Calculated properties

According to r2SCAN, the 12 O atoms (those within 4 Å of the defect) at an O vacancy holding one H (charge +1; as H on metal; the missing O was bonded to 1 In and 3 Zn; nearest metals Zn at 1.9 Å, Zn at 2.0 Å, In at 2.0 Å, Zn at 2.8 Å and Zn at 3.3 Å) in amorphous InGaZnO$_4$ (a-InGaZnO$_4$) (remark: not checked against measurements; a learned potential made the glass; includes a lasting rearrangement of the glass; without the cell's charged background, about 0.2 eV higher per unit of positive charge) has a mean initial-state O 1s binding-energy shift (relative to the same atoms without the defect) of 0.04 eV.